DFT results

r2SCAN on r2SCAN+rVV10 geometries gives an O atom (in H3OSi; bonded to H and Si; accepting an H bond from O, donating an H bond to O) of the adsorbed product of the step O-SiH2I* + H2O → O-SiH2(OH)* + HI (earlier: SiH2I2 binds at O-H and loses I as HI) on low-cristobalite SiO2 (101) facet terminated by single silanols at 4.9/nm² (adsorbed at a surface density of 0.61 × 10¹⁴ per cm²) (remark: the product may have lower forms) a Bader charge of O (ground state) of -1.48 e, a Bader charge of O (with the core hole, counting its charge) of -0.88 e and an adsorbate's gain of Bader electrons with the core hole (which overstates the charge transfer) of 0.14.
r²SCAN gives the point defect C_i in monoclinic hafnium(IV) oxide (charge state +4) a Bader charge of O (mean over 4 atoms 1.4 Å from the defect's centre) of -1.26 e, a Bader charge of Hf (one atom 2.6 Å from the defect's centre) of 2.62 e, a Bader charge of Hf (mean over 2 atoms 2.7 Å from the defect's centre) of 2.63 e, a Bader charge of Hf (one atom 2.8 Å from the defect's centre) of 2.65 e, a Bader charge of O (mean over 2 atoms 2.9 Å from the defect's centre, the lower in value of 2 sorts there) of -1.32 e and a Bader charge of O (one atom 2.9 Å from the defect's centre, the higher in value of 2 sorts there) of -1.27 e.